Calculated properties

Formula; Case; Functional; Remark; Change in electron Schottky barrier height on polarization reversal (P away from minus toward the electrode) [eV]
shorted FeCAP made of (001)-oriented Pca21 Hf0.5Zr0.5O2 and Ru(0001) electrodes; d = 8 cation planes, ordered cation sublattice, hcp Ru strained to be commensurate with the film, one domain, abrupt junctions, P referred to the cubic fluorite parent phase; LDA on r2SCAN+rVV10 geometries; "the same calculation in r2SCAN+rVV10 missed its lab check; the electrode is strained by up to 5.9%; includes any change in the interface's bonding"; -0.18
shorted FeCAP made of (001)-oriented Pca21 Hf0.5Zr0.5O2 and Mo(110) electrodes; 8 cation layers thick, ordered alloy under +1% biaxial strain, bcc Mo strained to match the film, abrupt interfaces, single domain, polarization relative to cubic fluorite; PBEsol with a finer k-mesh on r2SCAN+rVV10 geometries; "the same calculation in r2SCAN+rVV10 missed its lab check; includes any change in the interface's bonding"; 0.33